Within r2SCAN+D3(BJ), a 2D form of SnPt3S4Se4 in Cm (2 layers) is found to have a cleavage energy Ecl of 0.37 J/m2.